{"compound": "amorphous SiO2 surface with 4.1 OH groups per square nanometer", "system": "reaction O-H* + O-SiHMe(OEt)* → (O)2SiHMe* + EtOH (later ligand exchange; following O-H* + SiHMe(OEt)2 → O-SiHMe(OEt)* + EtOH; the grafted Si is bonded to one O of the surface), cell area 1.45 nm²", "method": "HSE06-D3(BJ)//r²SCAN+rVV10", "remark": "r2SCAN+rVV10 missed its lab check on barriers; one patch of a glass that a learned potential made; the reference surface relaxed to a lower form", "E_a [eV]": 1.49, "reverse barrier from the adsorbed products [eV]": 1.01}
{"compound": "unsupported (101) nanosheet comprising 6 cationic layers of t-Hf0.5Zr0.5O2 (P42/nmc)", "system": "indexed on a 3.6 × 3.6 × 5.2 Å cell, Hf and Zr in alternate planes, bare, doped with 1 La for Hf and 1 F for O per 45 Å² cell, dopants in the second cation layer", "method": "r²SCAN+rVV10", "remark": "this method missed its lab check; includes a move of the F to the surface; the doped film is only metastable with the dopants in the middle", "segregation energy, E(La at site) − E(La at slab centre) [eV per La]": -0.228}
{"compound": "near-interfacial oxygen vacancy in the Si4O5N2/Si(001) system", "system": "a-Si4O5N2 side, 4.7 Å from interface 1, site with 2 Si nearest neighbors", "method": "HISS", "remark": "one site in one model; one charge is only metastable; the defect moves or rebonds away from this site; its rebonding leaves an atom further out short of a bond; not converged with the cell's size; the same calculation in HSE06 missed its lab check", "trap energy E_T − E_V for the +2/+1 transition, referenced to the Si valence band [eV]": -0.20}
{"compound": "single Mo_Al defect 2.9 Å beneath the Al-terminated NiAl(100) surface", "method": "r²SCAN+rVV10 on rescaled rev-vdW-DF2 geometries", "remark": "the same calculation in rev-vdW-DF2 missed its lab check on pure metals; the clean slab may be magnetic", "ΔE_sub (Mo from Mo(s), Al to Al(s)) [eV]": 2.42}